Calculated properties

- amorphous indium zinc oxide with an atomic In:Zn ratio of 1:3, O atom (bonded to 2 In and 2 Zn; 3.12 Å from the defect) at an O vacancy (charge +2; the missing O was bonded to 3 In and 1 Zn; nearest metals Zn at 1.7 Å, In at 2.6 Å, In at 2.7 Å, In at 2.8 Å and Zn at 3.2 Å): r²SCAN (remark: not checked against measurements; a learned potential made the glass; includes a lasting rearrangement of the glass; without the cell's charged background, about 0.2 eV higher per unit of positive charge; with the core hole its sign may differ) O 1s binding energy shift without final-state effects, relative to the O average in the defect-free film 0.36 eV, initial-state chemical shift of the O 1s XPS binding energy from the same atom's defect-free value 0.27 eV
- OH-terminated amorphous SiO<sub>2</sub> (4.1 OH nm⁻²), etch step (*O)2Si(OH)2 + H2O(g) → (*O)Si(OH)3 + *OH (H2O breaking the Si-O back bond, with a neighbouring group of the surface as the proton's relay; once the site has reacted with 1 H2O), at the Si that starts bonded to O at 1.62, O at 1.63, O at 1.63 and O at 1.64 Å, whose 1.64 Å bond breaks, 1.45 nm² cell: r2SCAN+rVV10 (remark: this method missed its lab check on barriers; one patch of a glass that a learned potential made; one site of one small amorphous model; the surface is metastable, as it has a lower form) barrier height ΔE‡ above the adsorbed pre-reaction complex 2.28 eV, transition state energy E<sub>TS</sub> referenced to the free reactants 1.49 eV, backward activation energy E<sub>a</sub>,b 1.74 eV
- free pair of neutral cadmium and rhenium atoms, lowest electronic state found, classical scattering by the repulsive part of the potential, by centre-of-mass energy: scalar-relativistic CCSD(T) (remark: not checked against measurements; less sure, as one determinant describes the pair poorly) cross section for momentum transfer at an energy of 100 eV 5.47 Å²
- zincblende Al<sub>0.67</sub>Sc<sub>0.33</sub>N with 2.08% of the cations replaced by Be and 2.08% of the anions by O, stress-free, one quasi-random Al31Sc16BeN47O cell: r²SCAN (remark: not checked against measurements) energy difference from the wurtzite phase, E − E<sub>wurtzite</sub> 103.6 meV per formula unit
- clean C54-TiSi<sub>2</sub>(001) slab, surface Ti atom (bonded to 8 Si, and to N of the adsorbate; 0.2 Å above the adsorbate-free surface's top heavy atom; one of 3 alike) beside reacted Ta(NMe2)5 (split into C8H24N4Ta (on Si and Ti) and C2H6N (on Ti)), coverage 0.64 per nm²: PBEsol ΔSCF on r2SCAN+rVV10 geometries (remark: its lab check passed, but had no case like this; the thin slab distorts; the surface is metastable, as it has a lower form; its calibration, in a metal, may not carry over; other products may be lower) binding energy E<sub>b</sub> of the titanium 2p3/2 level with respect to the Fermi energy after calibration to one experimental line 454.17 eV
- aqueous-phase Al–F scission of AlF<sub>2</sub>(H<sub>2</sub>O)<sub>3</sub>-F by HF, 3 further explicit waters, etchant at 1 mol/L, a path on which the metal first binds the new group: LC-ωPBE-D3(BJ)/SMD//B3LYP-D4 (remark: this method missed its lab check; ωB97M-V's barriers on metals are below measured ones) largest free energy barrier at 25 °C measured from the reactants or any preceding minimum 31.0 kJ/mol, log₁₀(k<sub>TST</sub>/s⁻¹) per bond (25 °C, [etchant] = 1 M) 7.4
- gas-phase dissociative ionization e⁻ + BBr3(OMe2) → BBr2(OMe2) + Br⁺ + 2 e⁻: CCSD(T)//ωB97X-D3(BJ) (remark: not checked against measurements) thermodynamic energy threshold E<sub>thr</sub> at 0 K 15.72 eV
- clean Si(001)-2×1 with rebonded SB steps, reaction GeH2(g) → GeH2* (addition to dangling bonds; the Ge atom bridges the two sites) at the two atoms of the upper terrace's last dimer (bare Si and bare Si), 4.73 nm² cell: HSE06-D3(BJ)//r2SCAN+rVV10 (remark: not checked against measurements; the steps were kept buckled, though a level form with spins is lower in some methods) reaction energy relative to the separated reactants, product at the best site found -3.08 eV
- hydroxylated tetragonal SrTiO3(001), SrO-ended, with 3.3 OH that bridge two Sr and 3.3 lattice OH per nm², etch step *Sr + *OH + HF(g) → *Sr-F + H2O(g) (HF turning OH into H2O, with its F going to Sr), 1.21 nm² cell: r2SCAN+rVV10 (remark: not checked against measurements; no saddle was found; the surface is metastable, as it has a lower form) activation energy from the initial state 0.00 eV
- free pair of neutral oxygen and niobium atoms, lowest electronic state found, relative to the separate atoms: scalar-relativistic ωB97M-V (remark: not checked against measurements) E<sub>int</sub> at R = 0.15 Å 10769.2 eV, E<sub>int</sub> at R = 0.2 Å 6335.6 eV, E<sub>int</sub> at R = 0.25 Å 4001.8 eV, E<sub>int</sub> at R = 0.3 Å 2622.0 eV, E<sub>int</sub> at R = 0.35 Å 1781.0 eV, E<sub>int</sub> at R = 0.4 Å 1253.1 eV
- Ge [Fd-3m], Bi on Ge's site at the extrinsic stacking fault on (111), charge 0, with its carrier, as in a heavily doped crystal, relative to its site in the bulk: r2SCAN (VASP) (remark: not checked against measurements) site energy ΔE in a cubic (ABC) stacking environment, 1.2 Å from the central plane of the planar defect -0.022 eV, site energy at 2.0 Å from the fault center (hexagonal stacking) -0.065 eV, site energy at 4.5 Å from the fault center (hexagonal stacking) -0.075 eV, site energy ΔE in a cubic (ABC) stacking environment, 5.3 Å from the central plane of the planar defect -0.049 eV, site energy ΔE in a cubic (ABC) stacking environment, 8.6 Å from the central plane of the planar defect 0.003 eV
- amorphous indium zinc oxide with an atomic In:Zn ratio of 1:5, Zn atom (bonded to 3 O; to 4 O without the defect; 3.21 Å from the defect) at interstitial H (charge -1; as a hydroxyl; nearest metals Zn at 2.4 Å, Zn at 2.5 Å, Zn at 2.5 Å, Zn at 2.6 Å and Zn at 2.7 Å): r²SCAN (remark: not checked against measurements; a learned potential made the glass; metals trap two of the electrons, and in HSE06 such forms are almost never as stable as charge +1; includes a lasting rearrangement of the glass; without the cell's charged background, about 0.2 eV higher per unit of positive charge; with the core hole its sign may differ) Zn 1s binding energy shift without final-state effects, relative to the Zn average in the defect-free film 1.21 eV, initial-state chemical shift of the Zn 1s XPS binding energy from the same atom's defect-free value 1.03 eV
- reaction H2* + F* → HF* + H* on Si-terminated hexagonal MoSi2(10-11): harmonic transition-state theory on RPBE//rev-vdW-DF2 (remark: DFT didn't follow the whole path) log10 of the forward rate constant in site⁻¹ s⁻¹ at 200 °C and unit coverages -6.1, log10 of the forward rate constant in site⁻¹ s⁻¹ at 300 °C and unit coverages -3.4, log10 of the forward rate constant in site⁻¹ s⁻¹ at 400 °C and unit coverages -1.5, log10 of the reverse rate coefficient in s⁻¹ per surface site at 300 °C, for unit coverages of the reacting species 4.0
- initially clean Al(111) after adsorption of 4.8 H atoms per nm², 0.83 nm² cell: r2SCAN+rVV10 (remark: a rebuilt layer, which a real surface needn't reach) Q<sub>Bader</sub> (mean, before modification) of surface Al that ends up bonded to 1 added H 0.01 e, Q<sub>Bader</sub> (mean, after modification) of surface Al bonded to 1 added H 0.53 e, average backbond length to Al before the modification for surface Al bound to 1 of the added H (intact backbonds only) 2.834 Å, average length of the unbroken Al–Al back bonds after surface modification, for surface Al atoms with 1 added H attached 2.856 Å
- zinc-blende gallium monoarsenide [F-43m], F dopant on an As site, neutral, F relaxed off the site, like an interstitial beside a vacancy, 1e20 defects/cm³: HSE06 (partly with r2SCAN force constants) + T-matrix and Boltzmann transport (remark: the same calculation in r2SCAN missed its lab check) average phonon-defect scattering rate at 0.5 THz due to the mass difference only 0.0065 ns⁻¹, average phonon-defect scattering rate at 1 THz due to the mass difference only 0.11 ns⁻¹, average phonon-defect scattering rate at 1.5 THz due to the mass difference only 0.64 ns⁻¹, average phonon-defect scattering rate at 2 THz due to the mass difference only 3.3 ns⁻¹, average phonon-defect scattering rate at 3 THz due to the mass difference only 18 ns⁻¹, average phonon-defect scattering rate at 4 THz due to the mass difference only 5.8 ns⁻¹
- non-crystalline In–Ga–Zn oxide with [In]:[Ga]:[Zn] = 1:1:4, Zn atom (bonded to 4 O; 2.08 Å from the defect) at an O vacancy (charge +2; the missing O was bonded to 4 Zn; nearest metals Zn at 2.0 Å, Zn at 2.1 Å, Zn at 2.2 Å, Zn at 2.8 Å and Zn at 3.3 Å): LAK on r2SCAN geometries (remark: such values missed their lab check; a learned potential made the glass) ⁶⁷Zn NMR quadrupolar coupling parameter C_Q 40.1 MHz